DFT results

crystal, symmetry, case, functional, lowest optical phonon at the zone centre (negative if imaginary) [cm⁻¹], mean electronic relative permittivity, long-wavelength refractive index (mean over directions)
hexagonal WN₂, P-6m2, -2.4% biaxial strain in the (10-10) plane, DFT-r2SCAN, 586.9, 12.90, 3.591